PBE0-D3(BJ) on r²SCAN+rVV10 geometries run on amorphous GeS2, reaction Ge-S + HF → Ge-F + H-S of one molecule with one Ge-S bond, at one 2.27 Å bond picked as typical, with the attacked Ge bonded to 4 S, and the leaving S to 2 Ge at an angle of 82° to the bond (remark: not checked against measurements; a learned potential made the glass) finished: reactant complex energy with respect to the isolated molecule and the empty glass = -0.24 eV
PBEsol (partly with r²SCAN force constants) + T-matrix and Boltzmann transport run on carbon (Fd-3m), substitutional Ti impurity, 1 × 10²⁰ neutral defects per cubic centimeter (remark: the same calculation in r2SCAN missed its lab check; from a small supercell, whose images affect the defect strongly) finished: mean phonon-defect scattering rate at 4 THz (force-constant perturbation only) = 0.36 ns⁻¹, mean phonon-defect scattering rate at 6 THz (force-constant perturbation only) = 1.9 ns⁻¹, mean phonon-defect scattering rate at 8 THz (force-constant perturbation only) = 6.6 ns⁻¹, mean phonon-defect scattering rate at 12 THz (force-constant perturbation only) = 57 ns⁻¹, mean phonon-defect scattering rate at 16 THz (force-constant perturbation only) = 200 ns⁻¹, mean phonon-defect scattering rate at 24 THz (force-constant perturbation only) = 120 ns⁻¹
HSE06-D3//r²SCAN+rVV10 run on H2S adsorbed on α-cristobalite SiO2(101) with 4.9 F per nm², coverage 0.61 per nm², intact (remark: not checked against measurements) finished: ΔE_ads (negative means binding) = -0.27 eV
PBE0-D3(BJ)/SMD//B3LYP-D4 run on rupture of the Si–N linkage of SiF3–N(SiH3)2 (a molecular model of silicon nitride) by HF and H3O⁺ acting together in water, 3 additional explicit water molecules, 1 M preassociated etchant, associative pathway (remark: this method missed its lab check; ωB97M-V's Si-N barriers are far below those from measured etch rates) finished: overall free-energy barrier ΔG‡ (25 °C, largest climb from the reactants or any earlier minimum) = 53.9 kJ mol⁻¹, log10 of the Eyring rate constant per bond (s⁻¹) at 25 °C and 1 M preassociated etchant = 3.3
DFT (r2SCAN) run on moly disilicide (I4/mmm), freestanding [110]-oriented nanowire, 0.82 nm in diameter,, 18-atom Mo6Si12 repeat unit (remark: magnetic here, unlike the bulk, perhaps spuriously; functionals differ widely on its moments; its moments gain little, and may vanish with more k-points) finished: maximum magnetic moment per atomic site = 0.30 μB, minimum local magnetic moment (negative if antiparallel to the largest) = 0.00 μB, summed site magnetic moments Σm_i per 18-atom cell = 1.04 μB
PBE0-D3(BJ)/SMD//B3LYP-D4 with no outer waters run on aqueous conversion of [Sc(H2PO4)(H2O)5]²⁺ (octahedral, singlet, ligand bound by 1 phosphoryl O, protonated at phosphoryl O ×2) to [Sc(H2PO4)(H2O)6]²⁺ (capped trigonal prismatic, singlet, ligand bound by 1 phosphoryl O, protonated at phosphoryl O ×2), balanced by liquid water; ligand, in any protonation state: phosphate (remark: not checked against measurements) finished: standard Gibbs energy change (ΔG°, 25 °C) = 14.4 kJ mol⁻¹
HSE06 on r²SCAN geometries run on amorphous InGaZnO4 of low density (5.53 g/cm³), O atom (bonded to 2 Ga and 1 Zn at 1.87 to 1.99 Å), defect-free, quenched sample 8 (remark: such values missed their lab check; a learned potential made the glass; the sign means little, as η is near 1) finished: oxygen-17 quadrupolar coupling C_Q = 4.54 MHz
r²SCAN+rVV10 run on wurtzite Al0.75Sc0.25N doped with O (6.25% of anion sites), charge-compensated by cation vacancies (2.08% of cation sites), σ = 0, single SQS configuration, Al35Sc12N45O3 finished: v_L along c at constant D = 9.36 km s⁻¹
RPBE//rev-vdW-DF2 run on CC(O)CHC(CF3)O adsorbed on Ru(0001) (remark: the same calculation in rev-vdW-DF2 missed its lab check) finished: formation energy w.r.t. CH4(g) + H2O(g) + HF(g) + H2(g) = 10.03 eV
r²SCAN+rVV10 run on polar Pca2₁ Hf0.5Zr0.5O2 containing Gd on 6.25% of cation sites together with compensating O-site vacancies on 1.56% of O sites, epitaxially strained to the (001) plane of the polar phase at +1% biaxial strain, in its own lowest-energy orientation, single Hf15Zr15Gd2O63 SQS finished: O effective coordination number = 3.4, average bond length of O = 2.144 Å
PBEsol on HSE06 geometries run on Si2N2O (Cmc21), B on Si's site next to interstitial H, charge +1, spin 1/2, about C1 symmetry, nucleus: Si with 1 O at 1.61 Å and 3 N at 1.69 to 1.80 Å, 1.8 Å from the atom with the most spin (remark: the isotropic part lacks core polarization) finished: ²⁹Si a_iso = 15.0 MHz, ²⁹Si anisotropic hyperfine parameter b (with A∥ = a + 2b) = -0.12 MHz
rev-vdW-DF2 run on the reaction CHOH* → COH* + H* on Si-terminated NbSi2(10-12) finished: carbon-hydrogen distance in the activated complex (bond being broken) = 1.47 Å, rigid-slab imaginary frequency at the first-order saddle point, given as a positive number = 834 cm-1, net atomic Bader charges summed over the adsorbate in the transition state = -1.25 e, ZPE correction to E_a,fwd = -0.15 eV
scalar-relativistic LDA run on pair of neutral F and Cs atoms in vacuum, head-on impact, CM-frame energies, lowest electronic state obtained (remark: not checked against measurements) finished: apsis of the collision at 1000 eV = 0.4916 Å, apsis of the collision at 3000 eV = 0.3247 Å
DFT (r2SCAN) run on amorphous In-Ga-Zn oxide (In:Ga:Zn = 3:1:1), O atom (bonded to 4 In; 2.84 Å from the defect) at interstitial H (charge +1; as a hydroxyl; nearest metals In at 2.6 Å, In at 2.6 Å, In at 2.8 Å, In at 2.9 Å and In at 3.1 Å) (remark: not checked against measurements; a learned potential made the glass; without the cell's charged background, about 0.2 eV higher per unit of positive charge; with the core hole its sign may differ) finished: ΔE_B(O 1s, initial state) with respect to the pristine-film O average = 0.30 eV, change in the atom's initial-state O 1s binding energy on introducing the defect = 0.07 eV
DFT (r2SCAN) run on diamond cubic Si (Fd-3m), Ga on Si's site next to interstitial C, charge -1, Cs symmetry, local vibrational mode: the 3rd highest of 3, mostly of atoms other than the defect's C (remark: less sure, as it changed much in a smaller cell) finished: harmonic vibrational wavenumber = 528 cm-1
rev-vdW-DF2//r²SCAN+rVV10 run on monolayer WS2, etch step Cl2(g) → Cl (held as an anion, near the surface but with no covalent bond to it) + Cl (on 1 S) (Cl2 breaking its Cl-Cl bond), 1.39 nm² surface cell (remark: not checked against measurements) finished: reactant adsorption energy before reaction (negative means binding) = -0.26 eV, reaction energy relative to the separated reactants = 1.06 eV